DFT results

DFT-r2SCAN predicts that tetragonal Sr2Au4ZnGe3 (P-4m2) has a reflection dip wavelength λ_dip of 650 nm and a reflectance at the dip minimum of 51 %. DFT-r2SCAN gives tetragonal Sc3Rh2 (P4/mmm) a reflection dip wavelength λ_dip of 400 nm and a reflectance at the dip minimum of 31 %. DFT-r2SCAN predicts that cubic CeZn (Pm-3m) has a reflection dip wavelength λ_dip of 650 nm and a reflectance at the dip minimum of 57 %. r2SCAN+rVV10 gives tetragonal Ba2Rh2SnSi (P4mm) a reflection dip wavelength λ_dip of 540 nm and a reflectance at the dip minimum of 36 %. DFT-r2SCAN gives hexagonal YPtSn (P-62m) a reflection dip wavelength λ_dip of 470 nm and a reflectance at the dip minimum of 41 %. DFT-r2SCAN predicts that ZrIrAs (Imm2) has a reflection dip wavelength λ_dip of 530 nm and a reflectance at the dip minimum of 45 %. DFT-r2SCAN gives hexagonal Ba3In2Al3 (P63/mmc) a reflection dip wavelength λ_dip of 480 nm and a reflectance at the dip minimum of 48 %. DFT-r2SCAN gives cubic LiPdAl2 (Fm-3m) a reflection dip wavelength λ_dip of 600 nm and a reflectance at the dip minimum of 16 %. DFT-r2SCAN gives tetragonal ZrPd6Cu (P4/mmm) a reflection dip wavelength λ_dip of 740 nm and a reflectance at the dip minimum of 48 %. DFT-r2SCAN predicts that tetragonal Hf12InAl3 (P4/mmm) has a reflection dip wavelength λ_dip of 690 nm and a reflectance at the dip minimum of 56 %. DFT-r2SCAN predicts that cubic FeCoNiGa (F-43m) has a reflection dip wavelength λ_dip of 550 nm and a reflectance at the dip minimum of 44 %. DFT-r2SCAN predicts that tetragonal FeCo5In4 (P4/mmm) has a reflection dip wavelength λ_dip of 660 nm and a reflectance at the dip minimum of 49 %. DFT-r2SCAN gives Ca2Zn5Al3 (P-4m2) a reflection dip wavelength λ_dip of 530 nm and a reflectance at the dip minimum of 56 %. DFT-r2SCAN gives D019 titanium trialuminide a reflection dip wavelength λ_dip of 580 nm and a reflectance at the dip minimum of 50 %. DFT-r2SCAN predicts that cubic CeAu2Cd (Fm-3m) has a reflection dip wavelength λ_dip of 430 nm and a reflectance at the dip minimum of 39 %. DFT-r2SCAN gives cubic Pa2Ir6B (Fm-3m) a reflection dip wavelength λ_dip of 430 nm and a reflectance at the dip minimum of 47 %.